Calculations on the reaction Hf(CH3O)(MeCp)2(CH3)* → Hf(CH3O)(MeCp)2* + CH3* on Si-terminated HfSi(210) (axes b < c < a) with harmonic transition-state theory on rev-vdW-DF2 (remark: this method missed its lab check on barriers) yield a log10 k_fwd (s⁻¹) at 200 °C of 6.4, a log10 k_fwd (s⁻¹) at 300 °C of 7.6, a log10 k_fwd (s⁻¹) at 400 °C of 8.4, a lg(k_rev/s⁻¹) at 300 °C, site-normalised, unit coverages of 4.3 and a log10 of the fraction of gas-phase collisions with the surface that lead to reaction at 300 °C of 0.0.
With r2SCAN+rVV10, we obtain for cubic rocksalt (B1) Al0.75Sc0.25N with magnesium and titanium substituting 8.33% and 8.33% of the cations, respectively (stress-free, Al28Sc12Ti4Mg4N48 SQS supercell, one configuration) an effective coordination of Al atoms of 5.8, an average bond length of Al of 2.063 Å, an effective coordination of Sc atoms of 5.9, an average bond length of Sc of 2.160 Å, an effective coordination of Mg atoms of 5.9 and an average bond length of Mg of 2.161 Å.